DFT results

At the PBEsol level, L12 VNi3 shows a density of states within about 0.4 eV of the Fermi energy of 1.176 states/eV per atom, a spin polarization near the Fermi level of 52.55 % and a largest atomic spin magnetic moment of 0.846 μB.

At the r2SCAN level, PtV2Se6 (space group No. 12) (remark: doubtful: it includes the strain energy of another functional's geometry) shows an E_form of -0.69 eV per atom.

At the PBEsol+DMFT level, Co3IrAl2Ga2 (space group Pmmm) shows a largest paramagnetic-state d-shell local moment at long times of 0.236 μB, a maximum short-time (τ = 0) d-shell moment of 1.359 μB and a quasiparticle mass enhancement of 1.452.

At the PBEsol level, a neutral Y self-interstitial (Y_i) in YAgS2 (space group No. 62) (32-site supercell, all Δμ = 0 relative to the elemental phases) shows an E_form of -0.81 eV.

According to PBEsol, a neutral Se vacancy (VSe) (site 6 of 7) in ordered TiPtSe3.5Te0.5 (space group No. 6) (cell size N_atoms = 24) has a density of states within about 0.4 eV of the Fermi energy of 0.451 states/eV per atom.

According to PBEsol, a film with its surfaces parallel to the (11-20) planes of Zr4CSb2As (≈7 Å thick, Sb → P substitution at the outermost Sb sites) has a work function φ of 3.85 eV.

According to r2SCAN, neutral antisite Ru on the P sublattice (RuP) in Ru3P2 (space group No. 164) (30-atom host supercell, P-rich regime) has an E_form of 4.85 eV.

At the r2SCAN level, the (100) surface of Na2CdGeO4 (space group I-4) (10.3 Å film) shows an E_vac − E_CBM of 4.04 eV.

According to r2SCAN, a nanosheet of CoTeMoO6 has an E_vac − E_CBM of 4.84 eV.

At the HSE06 level, the rock salt InAs (110) surface (d_slab = 8.0 Å) shows a computed energy gap of 0.00 eV. Experimentally, bulk InAs (zincblende, F-43m) has a band gap of 0.36 eV (300 K, direct).

According to HSE06, the TaW4Mo5 (110) surface (space group No. 123) (d_slab = 8.9 Å) (remark: doubtful: it includes the strain energy of another functional's geometry) has a surface formation energy of 3.45 J/m^2.

At the WC level, SrAsP2 (space group No. 8) shows a density of states within about 0.4 eV of the Fermi energy of 0.087 states/eV per atom.